DFT results

Formula, Space group, Case, Theory, Remark, Result
Sr2IrGaO6, C2/m, "neutral Sr vacancy, 30-atom cell", r2SCAN, doubtful: two programs disagree under PBEsol, electronic DOS in a window of about ±0.4 eV centered on the Fermi energy 0.274 states/eV per atom; net spin magnetisation per cell 2.405 Bohr magnetons; max. atomic spin moment m_s 1.106 Bohr magnetons
tetragonal Ta3Ru2Al, P4/mmm, -, r²SCAN+D3(BJ), -, electronic DOS in a window of about ±0.4 eV centered on the Fermi energy 0.650 states/eV per atom
orthorhombic AuCuAl, Ama2, -, PBEsol, doubtful, electronic DOS in a window of about ±0.4 eV centered on the Fermi energy 0.256 states/eV per atom
orthorhombic La5Ge2Te, Fmmm, -, HSE06, -, electronic DOS in a window of about ±0.4 eV centered on the Fermi energy 0.917 states/eV per atom
tetragonal Fe5Co2Pd2Ni, P4/mmm, -, mBEEF, -, electronic DOS in a window of about ±0.4 eV centered on the Fermi energy 0.658 states/eV per atom; spin polarisation near the Fermi level -61.49 %; max. atomic spin moment m_s 3.164 Bohr magnetons
Sc3Pd4Ag, R-3m, "Co substituting for Pd (next to 3 Ag, 6 Pd and 5 Sc), 1 in 16", PBEsol, -, electronic DOS in a window of about ±0.4 eV centered on the Fermi energy 0.615 states/eV per atom
ScZr2Fe, Pnma, "W substituting for Sc, 12.5% W", HSE06, -, electronic DOS in a window of about ±0.4 eV centered on the Fermi energy 0.740 states/eV per atom
triclinic La6Sb2AsTe3, P-1, "substitutional potassium impurity at the lanthanum site (K(La)) (next to 2 As, 1 Sb and 3 Te), 1 in every 18 substituted", HSE06, -, electronic DOS in a window of about ±0.4 eV centered on the Fermi energy 0.315 states/eV per atom
monoclinic Sn3Si5CGe7, Cm, "neutral germanium vacancy (V(Ge)) (site 1 of 7), 48-atom host supercell", r2SCAN, -, electronic DOS in a window of about ±0.4 eV centered on the Fermi energy 0.142 states/eV per atom
beta-molybdenum digermanide, -, "substitutional niobium impurity at the germanium site (Nb(Ge)), 1 in every 18 substituted", OFR2, -, electronic DOS in a window of about ±0.4 eV centered on the Fermi energy 0.303 states/eV per atom
tetragonal Ca2Ni3ZnSi4, P-4m2, "neutral silicon vacancy (V(Si)) (site 1 of 3), 30-atom host supercell", PBEsol, -, electronic DOS in a window of about ±0.4 eV centered on the Fermi energy 0.494 states/eV per atom
tetragonal ScNbPd6, P4/mmm, "substitutional gold impurity at the palladium site (Au(Pd)) (next to 4 Nb and 8 Pd), 1 in every 24 substituted", PBEsol, -, electronic DOS in a window of about ±0.4 eV centered on the Fermi energy 0.563 states/eV per atom
orthorhombic Ca20PbSb11, Amm2, -, OFR2, -, electronic DOS in a window of about ±0.4 eV centered on the Fermi energy 0.270 states/eV per atom
PdAg2, Pnma, "neutral Ag vacancy (site 1 of 2), 36-atom cell", PBEsol, -, electronic DOS in a window of about ±0.4 eV centered on the Fermi energy 0.381 states/eV per atom
TiCo, Pm-3m, "V substituting for Co, 1 in 16", PBEsol, -, electronic DOS in a window of about ±0.4 eV centered on the Fermi energy 1.077 states/eV per atom; spin polarisation near the Fermi level 12.73 %; max. atomic spin moment m_s 0.815 Bohr magnetons
trigonal Ti2TaNbC2, P3m1, "neutral carbon vacancy (V(C)) (next to 3 Nb and 3 Ta), 48-atom host supercell", HSEsol, -, electronic DOS in a window of about ±0.4 eV centered on the Fermi energy 0.518 states/eV per atom